First-principles data

Calculations on a single Cu adatom on Cu(100) with Ge in a quarter of its top layer with GGA-PBEsol (remark: the same calculation in r2SCAN+rVV10 missed its lab check on metal adatoms; the added element's arrangement is assumed) yield an adsorption energy from the free atom (negative if bound) of -3.166 eV.

With PBEsol on HSE06 geometries, we obtain for the mean line of the regular Al atoms inside the amorphous Al2O3 in a stack of amorphous-Al₂O₃/ZnO(112̄0) stack (remark: one small model of the interface; the frozen core made Al's shifts 12% off in test molecules) a standard deviation over atoms of the initial-state Al 2p shift of 0.32 eV.

Calculations on C2H4 adsorbed on amorphous SiO2 with 4.1 Si-CH3 per nm² (coverage 0.69 per nm², reacted: C3H7 (with CH3 from the surface, on Si)) with RPBE-D3//r2SCAN+rVV10 (remark: not checked against measurements; one small patch, and a learned potential made the glass; other products may be lower) yield a reactive adsorption energy from the gas (negative if exothermic) of -1.09 eV.

Calculations on Si-terminated fluorite CoSi2(111) with an ordered adlayer of one H atom per primitive surface cell (cut with its top layer 0.77 Å above the next (Co) layer, primitive surface cell) with r²SCAN (remark: the layer's order was imposed) yield a mean Co-H bond length between added atoms and the substrate of 1.59 Å and a mean Si-H bond length between added atoms and the substrate of 1.71 Å.

With RPBE, we obtain for oxygen vacancy near the a-Al₂O₃/a-InGa₃Zn₂O₈ interface (0.7 Å into the amorphous Al2O3 from interface 1, total charge 0, reaction: the O vacancy + H2 → 2 H on its cations) (remark: one path at one site in one model; the reactants have a lower arrangement; not checked against measurements) an energy of the initial state relative to the neutral site alone and H2 in the gas of 1.40 eV.

With binary-encounter-Bethe (BEB) theory on Hartree-Fock orbitals with an ωB97M-V threshold, we obtain for gaseous MgS (name: magnesium monosulfide) (remark: not checked against measurements) a total electron-impact ionization cross section at 8 eV of 0.231 Å², a total electron-impact ionization cross section at 10 eV of 1.98 Å², a total electron-impact ionization cross section at 12 eV of 3.81 Å², a total electron-impact ionization cross section at 15 eV of 5.90 Å², a total electron-impact ionization cross section at 20 eV of 8.02 Å² and a total electron-impact ionization cross section at 30 eV of 9.86 Å².

With rev-vdW-DF2//r2SCAN+rVV10, we obtain for the etch step (*N)2(*NH)SiF + H2O(g) → (*N)2SiF(OH)···*NH2 (H2O adding across the Si-N back bond (to *NH)) on (0001) surface of β-Si₃N₄ with 6.0 NH₂ nm⁻² and 6.0 NH nm⁻² (1.50 nm² cell) (remark: not checked against measurements) an adsorption energy before reaction (negative if bound) of -0.40 eV and a reaction energy (from the separated reactants to the product) of 0.61 eV.

Calculations on an isolated slab with 7 metal-atom layers built from bulk P21/c Hf₀.₅Zr₀.₅O₂ in the (100) orientation (Hf and Zr in alternate planes, bare) with HSE06 on r2SCAN+rVV10 geometries (remark: not checked against measurements; the k-mesh can miss a band edge) yield an ionisation energy (face with the higher vacuum level) of 8.20 eV, an ionisation energy (face with the lower vacuum level) of 7.95 eV, an electron affinity (face with the higher vacuum level) of 3.16 eV, an electron affinity (face with the lower vacuum level) of 2.91 eV and a computed band gap (counting any surface states) of 5.0 eV.

Calculations on polar orthorhombic (Pca21) Hf0.5Zr0.5O2 with Sc on 12.5% of the cation sites and Nb on 12.5% of the cation sites (stress-free, one quasi-random Hf12Zr12Sc4Nb4O64 cell) with r2SCAN+rVV10 yield an effective coordination number of Sc of 6.6, a mean bond length of Sc of 2.152 Å, an effective coordination number of Hf of 6.7, a mean bond length of Hf of 2.129 Å, an effective coordination number of Zr of 6.7 and a mean bond length of Zr of 2.139 Å.

Calculations on an orthorhombic (Pca2_1) Hf₀.₅Zr₀.₅O₂(001) ferroelectric capacitor with Ti-terminated TiN(111) electrodes at zero bias (8 cation planes thick, ordered alloy, rock-salt TiN strained to fit the film, abrupt single-domain model, polarization counted from cubic fluorite, with 1/6 O added for each outermost cation at its top interface, polarized toward the top interface, at the interface that the polarization points away from) with r2SCAN+rVV10 (remark: not checked against measurements) yield a distance from the film's outermost cations to the electrode's first plane of 2.78 Å, a buckling of the electrode's first plane of 0.15 Å, a Bader charge of the nearer half of the electrode of 6.18 e/nm², a mean Bader charge of the film's outermost O of -1.40 e and a greatest height of the film's O beyond its outermost cations of 1.67 Å.

Calculations on the loss of H⁺ from the neutral complex [Cu(C₆H₆O₇)(H₂O)₃] to give [Cu(C₆H₅O₇)(H₂O)₃]⁻ in water (ligand, in any protonation state: citrate) with ωB97M-V/SMD//B3LYP-D4 with 12 explicit outer waters (remark: this method missed its lab check; the method's mean absolute error on like measurements is 1.6 log units) yield a pKa at 25 °C of 2.7 and a standard Gibbs energy of reaction at 25 °C of 15.6 kJ/mol.

Calculations on O vacancy with 2 added H atoms near the amorphous Al₂O₃/amorphous SiO₂ interface (1.2 Å into the amorphous Al2O3 from interface 1) with r²SCAN (remark: one site in one model; a nearby site is lower; a lower state of another sort isn't counted; includes a wider rearrangement of the stack; a lower structure may be missing; the passivant doesn't stay bonded at the defect; an unsure charge correction; not checked against measurements) yield a binding energy (positive if bound) relative to 2 separate atoms of interstitial H 2.1 Å into the amorphous Al2O3 (Fermi level at the VBM of amorphous Al2O3) of 0.51 eV.

Calculations on the aqueous cleavage of the Ge-H bond of GeH(GeH3)2-H (a cluster model of germanium) by OH⁻ (3 further explicit waters, etchant at 1 mol/L, direct path with no adduct) with ωB97M-V/C-PCM//B3LYP-D4 (remark: this method missed its lab check; no saddle was found, so a constrained structure stands in for it) yield a Gibbs energy of the first transition state relative to the separated reactants (Ge-O forms and Ge-H breaks, 25 °C) of 134.0 kJ/mol.

Calculations on TaCp(CO)2 adsorbed on Si-terminated TaSi2(10-12) with r2SCAN+rVV10//rev-vdW-DF2 (remark: the same calculation in rev-vdW-DF2 missed its lab check; the surface itself rearranges) yield a formation energy (against Ta(s), CH4(g), H2O(g) and H2(g)) of 7.93 eV.

With r2SCAN ΔSCF, we obtain for an In atom (with a share of the trapped electrons; neighbours O at 2.14, 2.26, 2.36 and 2.56 Å; nearest metal Ga at 2.58 Å; 4.13 Å from the defect) at interstitial H (charge -1; as a hydroxyl; nearest metals Ga at 2.6 Å, Ga at 2.6 Å, Ga at 2.7 Å, Ga at 2.8 Å and Ga at 2.8 Å) in amorphous InGaO_x (In/Ga = 1/5) (remark: not checked against measurements; a learned potential made the glass; metals trap two of the electrons, and in HSE06 such forms are almost never as stable as charge +1; includes a lasting rearrangement of the glass; without the cell's charged background, about 0.2 eV higher per unit of positive charge) a core-level In 3d binding-energy shift (relative to its element's mean in the defect-free film) of -0.20 eV.

With transition-state theory with Eckart tunneling on ωB97M-V//ωB97X-D3(BJ), we obtain for the gas-phase reaction NbCl₅ + N₂H₄ → Nb(NH₂NH)Cl₄ + HCl (remark: this method missed its lab check on rates; overstated, as the saddle lies below the reactants) a log10 of the reaction probability per collision (100 °C, high-pressure limit) of -3.8, a log10 of the reaction probability per collision (200 °C, high-pressure limit) of -4.3, a log10 of the reaction probability per collision (300 °C, high-pressure limit) of -4.6 and a log10 of the reaction probability per collision (400 °C, high-pressure limit) of -4.8.

With transition-state theory on RPBE with r2SCAN+rVV10's prefactor, we obtain for a single Co adatom on the Mo(110) surface whose outermost layer is one-quarter Ni (remark: not checked against measurements; the added element's arrangement is assumed; the prefactor is assumed, and may be tenfold off) a rate per path of exchange with a surface atom (25 °C) of 0.0092 s⁻¹, a rate per path of exchange with a surface atom (100 °C) of 8.4 s⁻¹, a rate per path of exchange with a surface atom (250 °C) of 20000 s⁻¹ and a rate per path of exchange with a surface atom (400 °C) of 1.5e+06 s⁻¹.

With r2SCAN ΔSCF on r2SCAN+rVV10 geometries, we obtain for a C atom (bonded to 2 H and 2 C; C-C 1.52 to 1.53 Å) of gaseous butylamine (BuNH2) (isolated molecule) a core-level C 1s binding energy (from the vacuum level, calibrated to one measured line) of 290.38 eV, a core-level C 1s binding-energy shift (relative to C bonded to 4 H in gaseous CH4) of -0.46 eV, an initial-state part of the C 1s shift (relative to C bonded to 4 H in gaseous CH4) of 0.38 eV and a final-state (screening) part of the C 1s shift (relative to C bonded to 4 H in gaseous CH4) of -0.84 eV.

With r2SCAN+rVV10//rev-vdW-DF2, we obtain for a (011̄1) slab of Ni₂Al₃ intermetallic (P3̄m1) (outer planes as cut: Al/Al/Ni/Al at depths of 0.0/1.1/1.4/1.9 Å, axes: 4.0 × 4.0 × 4.9 Å) (remark: not checked against measurements) a work function of 4.7 eV.

Calculations on charge-compensated Ga/Sc co-doped polar orthorhombic Hf₀.₅Zr₀.₅O₂ (Pca2_1) with Ga on 6.25% and Sc on 6.25% of cation sites and vacancies on 3.12% of O sites (stress-free, one quasi-random Hf14Zr14Ga2Sc2O62 cell, uniform polarization reversal with the polar and spacer layers swapping roles) with GGA-PBEsol (remark: the same calculation in r2SCAN+rVV10 missed its lab check; a more distorted form of the stress-free polar phase is lower; real films switch at far lower fields) yield an intrinsic coercive field from the path's steepest slope (forward) of 10.4 MV/cm and an intrinsic coercive field from the path's steepest slope (backward) of 5.5 MV/cm.

With RPBE//rev-vdW-DF2, we obtain for the splitting of an adsorbed H₂ molecule into 2 H adatoms on Cl-precovered Rh(111), Cl coverage 7.0 nm⁻² (1.01 nm² cell) (remark: not checked against measurements) a reaction energy (each species adsorbed separately) of -0.20 eV.

With rev-vdW-DF2, we obtain for CH₂NH* on γ-TiAl(110) with Al termination a shortest bond from adsorbate C to surface Al of 2.17 Å, a shortest bond from adsorbate C to surface Ti of 2.40 Å, a shortest bond from adsorbate H to surface Ti of 2.04 Å, a shortest bond from adsorbate N to surface Al of 1.92 Å, a shortest bond from adsorbate N to surface Ti of 2.18 Å and a longest C-H bond length within the adsorbate of 1.15 Å.

With HSE06//r2SCAN+rVV10, we obtain for GaN(0001) (initially 0.75 ML NH₂ + 0.25 ML NH₃ filling the Ga top sites) with 8.6 F atoms per nm² in place of NH₂ (1.05 nm² cell) (remark: the polar slab has an unscreened field) a highest occupied level of the slab's upper half (relative to vacuum) of -7.94 eV and a lowest unoccupied level of the slab's upper half (relative to vacuum) of -3.67 eV.

With PBEsol ΔSCF on r2SCAN+rVV10 geometries, we obtain for a surface O atom (bonded to Ga and In, and to Al of the adsorbate; 0.4 Å below the adsorbate-free surface's top heavy atom; one of 2 alike) beside the adsorbed product of the step O-H* + O-AlMe2* → (O)2AlMe* + CH4 (earlier: AlMe3 monomer binds at O-H and loses Me as CH4) on amorphous InGaZnO₄ surface with OH at an areal density of 6.9 nm⁻² (coverage 0.86 per nm²) (remark: its lab check passed, but had no case like this; one small patch, and a learned potential made the glass; the surface is metastable, as it has a lower form; the product may have lower forms) a core-level O 1s binding energy (from the vacuum level of the adsorbate-free surface, calibrated to one measured line) of 535.47 eV and a core-level O 1s binding-energy shift (relative to the substrate's own line) of 0.83 eV.